Calculated properties

Co2PdFe2 (C2/m) was studied in PBEsol, where its density of states within about 0.2 eV of the Fermi level equals 0.879 states/eV per atom, its spin polarisation near the Fermi level equals -64.38 % and its largest spin moment on one atom equals 2.661 μB.
Within r2SCAN, HfTiAu$_{2}$ (C2/m) (+1.2% strain applied along the [100] axis) is found to have a density of states within about 0.2 eV of the Fermi level of 0.472 states/eV per atom, a spin polarisation near the Fermi level of 17.62 %, a largest spin moment on one atom of 1.229 μB, an energy relative to the unstrained cell of 1.408 meV/atom and a uniaxial stress, positive in tension of 2.095 GPa.
PdAu4 (Immm) was studied in r²SCAN+SOC, where its density of states within about 0.2 eV of the Fermi level equals 0.301 states/eV per atom.
Within r2SCAN, CrB-type niobium monoboride (Cmcm) (+1% strain applied along the [100] axis) is found to have a density of states within about 0.2 eV of the Fermi level of 0.231 states/eV per atom, a mean Fermi velocity of 6.039 10⁵ m/s, an energy relative to the unstrained cell of 1.483 meV/atom and a uniaxial stress, positive in tension of 4.145 GPa.
Within r2SCAN, Ta$_{4}$Mn (I4/m) is found to have a density of states within about 0.2 eV of the Fermi level of 0.784 states/eV per atom.
Within HSE03, Hf$_{3}$Pd (Pm-3n) is found to have a density of states within about 0.2 eV of the Fermi level of 0.892 states/eV per atom.
Within r2SCAN, A15 V$_{3}$Ir (Pm-3n) (under biaxial strain of -1.2% in the (110) plane) (remark: doubtful) is found to have a density of states within about 0.2 eV of the Fermi level of 0.603 states/eV per atom.
Within BEEF-vdW, WPt$_{7}$ (Fm-3m) is found to have a density of states within about 0.2 eV of the Fermi level of 1.323 states/eV per atom.